Simulation summary

Compound, System, Theory, Remark, Thermochemical threshold energy at 0 K [eV]
gas-phase ion-pair formation e⁻ + TaO(OMe)3 → Ta(OMe)3⁺ + O⁻ + e⁻, -, r2SCAN-D4//ωB97X-D3(BJ), not checked against measurements, 12.18
the gas-phase dissociative ionization e⁻ + ClCN → CN + Cl⁺ + 2 e⁻, parent molecule: cyanogen chloride, B2GP-PLYP-D3(BJ)//ωB97X-D3(BJ), this method's mean absolute error is over its lab check's limit, 17.37